Task: estimate the r²SCAN+rVV10 result for substitutional Sn on the Sb site in Ti₆VSb₂ (space group P6̄2m, no. 189) (1-in-6 replacement).
Answer: substitution energy E_sub 0.58 eV

Q: What does PET-OMAD-S (machine-learned potential) give for substitutional Rb on the Sr site in Sr₂TiTaO₆ (space group Fm3̄m, no. 225) (1-in-8 replacement)?
A: The substitution energy E_sub is 1.50 eV.

Task: estimate the SevenNet-0+D3(BJ) (machine-learned potential) result for substitutional Ge on the B site (site 2 of 3) in AlB₅N₆ (space group C2, no. 5) (1-in-20 replacement).
Answer: substitution energy E_sub 2.72 eV

Task: estimate the PBEsol result for Ti substituting for Cr (6-fold site) in Nb3Cr3C (space group Fd-3m) (1 in 12).
Answer: substitution energy E_sub 0.14 eV

Task: estimate the HSE06 result for O substituting for N in SrIrBN (space group P4/nmm) (1 in 8).
Answer: substitution energy E_sub -4.21 eV

Q: What does PBEsol give for Y substituting for In in PdIn (space group Pm-3m) (1 in 16)?
A: The substitution energy E_sub is -1.11 eV.

Q: What does PBEsol give for substitutional Cl on the O site (6-fold site) in Sr₆NbO₈ (space group I4/mmm, no. 139) (1-in-16 replacement)?
A: The substitution energy E_sub is 4.23 eV.

Q: What does HSE06 give for substitutional Lu on the Mg site in MgGeO₃ ilmenite (1-in-8 replacement) (remark: doubtful: it includes the strain energy of another functional's geometry)?
A: The substitution energy E_sub is 1.42 eV.

Q: What does PET-MAD-S 1.6+D3(BJ) (machine-learned potential) give for substitutional Li on the Hg site (site 6 of 7) in Hg₇Se₃Te₄ (space group Cm, no. 8) (1-in-21 replacement)?
A: The substitution energy E_sub is -1.39 eV.

Task: estimate the r²SCAN+rVV10 result for substitutional Pb on the Ge site in CaB₂GeO₆ (space group R3̄, no. 148) (1-in-4 replacement).
Answer: substitution energy E_sub 3.14 eV

Task: estimate the MACE-MPA-0 (machine-learned potential) result for substitutional Au on the Al site in 3C-AlN (1-in-16 replacement).
Answer: substitution energy E_sub 6.80 eV

Q: What does optPBE-vdW give for substitutional Cd on the Ca site in Ca₂PdZn₄Si₃ (space group P4̄m2, no. 115) (1-in-8 replacement) (remark: doubtful: it includes the strain energy of another functional's geometry)?
A: The substitution energy E_sub is 2.44 eV.

Q: What does HSE06 give for substitutional O on the C site in Ta₃CN₂ (space group P6̄m2, no. 187) (1-in-8 replacement)?
A: The substitution energy E_sub is -4.17 eV.

Task: estimate the r²SCAN+rVV10 result for Ga substituting for Al in Cu3AlTe4 (space group P-43m) (1 in 4).
Answer: substitution energy E_sub 0.63 eV

Task: estimate the r²SCAN result for substitutional B on the Cu site (5-fold site) in alpha-Cu₃V₂O₈ (space group P1̄, no. 2) (1-in-6 replacement).
Answer: substitution energy E_sub -2.98 eV

Q: What does PBEsol give for substitutional As on the Se site in InSbSe₂ (space group R3̄m, no. 166) (1-in-14 replacement)?
A: The substitution energy E_sub is 0.59 eV.